Task: estimate the r2SCAN+U shifted to the HSE06 gap result for monoclinic FeCaBaF7 in P2_1/c, No. 14.
Answer: direct optical absorption onset E_onset at 1 μm⁻¹ 5.55 eV, calculated optical absorption onset relative to Eg 0.30 eV, direct optical absorption onset E_onset at 10 μm⁻¹ 6.46 eV, direct optical absorption coefficient α at λ = 589 nm 0.00 per μm and ideal solar cell efficiency η (thickness L = 0.5 μm, direct absorption) 0.0 %

Task: estimate the r2SCAN+rVV10 result for monoclinic ZnBa2SbN in P2_1/m, No. 11.
Answer: electron density-of-states effective mass 2.3 m0, 300 K effective density of conduction-band states NC 8.6e+19 per cm³, splitting between the lowest and second-lowest conduction bands 0.00 eV, mh 0.28 m0, hole DOS mass mdh 0.82 m0 and VB effective density of states at 300 K 1.9e+19 per cm³

Q: What does r2SCAN+rVV10 give for triclinic C9H15NOS in P-1, No. 2?
A: The calculated band gap is 3.70 eV.

Task: estimate the DFT-r2SCAN result for rhombohedral Hf3NiS6 in R-3, No. 148.
Answer: volume per atom 19.3 Å^3/atom